According to r²SCAN, Ca2CuIn in Cmcm has a net spin moment of 0.00 Bohr magnetons per atom.
According to r²SCAN, BaWCu2 in P-3m1, no. 164 has a crystal density of 7.83 g/cc, an energy relative to competing phases of 70 meV/atom, a cohesive energy (E_coh) of 4.40 eV per atom and a D(E_F) of 0.50 per eV per atom.
According to r²SCAN, LiTh3SbO5 in P4/nmm, no. 129 has a modulus of rigidity (G) of 73 GPa and a Young's modulus E of 183 GPa.
At the r²SCAN+U level, the (001) surface of brannerite-type MnV2O6 in C2/m shows a surface energy σ of 0.68 J m⁻².
According to r²SCAN, TmFe4Al8 in I4/mmm, no. 139 (remark: 4f moments left out) has a largest local moment of 1.94 μB, a spontaneous magnetization of 0.42 T, a Fermi-level spin polarization magnitude of 46 % and a magnetic energy difference ΔE = E_other − E_FM (lowest-energy other order) of 4 meV per magnetic atom.
According to r²SCAN, Sc2VN3 in C2/m has an incompressibility of 224 GPa.
At the r²SCAN level, ScTiPt2 in C2, no. 5 shows a net spin moment of 0.00 Bohr magnetons per atom.
According to r²SCAN, GeMo2N4 in Aea2, no. 41 has a volume per atom of 11.3 Å3/atom.
At the HSE level, YMn2P2 in I4/mmm, no. 139 shows a calculated band gap of 0.00 eV.
According to r²SCAN, SiNI in Pca21, no. 29 has a net spin moment of 0.00 Bohr magnetons per atom.
According to r²SCAN, GaSi2 in C2/c, no. 15 has a net spin moment of 0.00 Bohr magnetons per atom.
According to r²SCAN, the (11-22) BaBi2O6 surface in P-31m, no. 162 has a surface energy σ of 0.78 J m⁻².
According to r²SCAN, NaSrP in P-62m, no. 189 has an incompressibility of 41 GPa.
At the r²SCAN level, Ta3GaC2 in P63/mmc, no. 194 shows an E_form of -0.63 eV per atom.
According to r²SCAN, Co3Pd5 in P4/mmm has a net spin moment of 0.98 Bohr magnetons per atom.
According to r²SCAN, ZrTcBN in Cmcm has an E_form of -1.16 eV per atom.
According to r²SCAN, Hf2Ga2N in P1, no. 1 has a volume per atom of 15.1 Å3/atom.
At the r²SCAN+U+rVV10 level, NaFe2Cl8 in C2/m, no. 12 shows a largest local moment of 3.83 μB, a spontaneous magnetization of 0.00 T and a magnetic energy difference ΔE = E_other − E_FM (lowest-energy other order) of -4 meV per magnetic atom.
According to revTPSS, ScNiCuGa in F-43m, no. 216 has an incompressibility of 137 GPa.
According to r²SCAN+rVV10, Pr2B4O8ICl in P-1 has a crystal density of 4.60 g/cc and an energy relative to competing phases of 20 meV/atom.
According to r²SCAN+rVV10, AgPb3Se3Br in Pm-3m, no. 221 has a calculated band gap of 0.00 eV.
At the r²SCAN+rVV10 level, YRhOsS5 in P2, no. 3 (spin polarisation off) shows an E_form of -0.99 eV per atom.
At the r²SCAN level, Sc6Ga2N in Fm-3m, no. 225 shows a crystal density of 4.16 g/cc, a cohesive energy (E_coh) of 4.68 eV per atom and a D(E_F) of 0.88 per eV per atom.
According to r²SCAN, ZnGaON in Pmc21, no. 26 has a net spin moment of 0.00 Bohr magnetons per atom.
According to r²SCAN+rVV10, V2MoO8 in P21/m, no. 11 has a crystal density of 3.69 g/cc, an energy relative to competing phases of 36 meV/atom and a cohesive energy (E_coh) of 5.84 eV per atom.
At the r²SCAN+DMFT at 600 K, paramagnetic level, InNb2O6 in C2/m, no. 12 shows a DMFT mass renormalization of 1.04, a linear specific-heat coefficient γ (DMFT, per f.u.) of 9.1 mJ/(mol K²), a DMFT instantaneous local magnetic moment of 1.36 μB, a long-time μ_loc (DMFT) of 0.09 μB and an energy gap from paramagnetic DMFT of 0.0 eV.
According to r²SCAN, Mg2Zn2SiN4 in P-1, no. 2 has an E_form of -0.79 eV per atom.
At the the learned potential PET-MAD, at its own relaxed structure and not DFT's level, SrBi2 in P21/m, no. 11 shows an equilibrium volume predicted by a machine-learned interatomic potential of 34.46 Å3/atom, a ML-potential energy of formation for structures optimised with the same potential of -0.728 eV per atom and a MLIP energy above competing phases (MLIP-relaxed structures) of -14 meV/atom.
According to r²SCAN, In2NbO3 in P21/c, no. 14 has a net spin moment of 0.00 Bohr magnetons per atom.
According to r²SCAN, Nd2ZrVO6 in P21/c, no. 14 (remark: 4f moments left out) has a largest local moment of 2.12 μB, a spontaneous magnetization of 0.00 T and a magnetic energy difference ΔE = E_other − E_FM (lowest-energy other order) of -8 meV per magnetic atom.
At the r²SCAN level, the (110) CdCr2SeS3 surface in Imm2, no. 44 shows a surface energy σ of 0.70 J m⁻².
According to HSE, orthorhombic Ta3N5 has a calculated band gap of 2.27 eV.